DFT results

r²SCAN+rVV10 gives a C atom (bonded to 3 H and Al; one of 2 alike) of intact adsorbed AlHMe2 on TMS-functionalized α-cristobalite SiO₂(101) with 2.4 O-TMS and 2.4 OH per nm² (coverage 0.61 per nm²) (remark: one of several forms of this termination) a length of the shortest carbon–hydrogen bond of 1.09 Å, a maximum C–H bond length of 1.10 Å, a r(C-Al) of 1.97 Å and a Δz above the uppermost heavy atom of the adsorbate-free surface of -0.7 Å.
r²SCAN+rVV10 predicts that a C atom (in C6H17HfN2O; bonded to 3 H and N; one of 2 alike) of the adsorbed product of the step O-Hf(NEtMe)3* + H2O → O-Hf(NEtMe)2(OH)* + HNEtMe (earlier: Hf(NEtMe)4 binds at O-H and loses NEtMe as HNEtMe) on hydroxyl-terminated hexagonal La₂O₃(0001) with a surface OH density of 10.0 nm⁻² (coverage 0.83 per nm²) (remark: one of several forms of this termination; the surface is metastable, as it has a lower form; the product may have lower forms) has a length of the shortest carbon–hydrogen bond of 1.09 Å, a maximum C–H bond length of 1.11 Å, a r(C-N) of 1.44 Å and a Δz above the uppermost heavy atom of the adsorbate-free surface of 2.5 Å.
r²SCAN+rVV10 predicts that a C atom (bonded to 3 H and O) of intact adsorbed MeOH on bare β-Si3N4(10-10) (coverage 0.76 per nm²) has a length of the shortest carbon–hydrogen bond of 1.08 Å, a maximum C–H bond length of 1.09 Å, a r(C-O) of 1.48 Å and a Δz above the uppermost heavy atom of the adsorbate-free surface of 2.8 Å.
r²SCAN+rVV10 predicts that a C atom (bonded to 3 H and C; one of 2 alike) of intact adsorbed HNEt2 on pristine Ir(111) (coverage 0.98 per nm²) has a length of the shortest carbon–hydrogen bond of 1.09 Å, a maximum C–H bond length of 1.10 Å, an internuclear distance of the carbon-carbon bond of 1.51 Å and a Δz above the uppermost heavy atom of the adsorbate-free surface of 3.3 Å.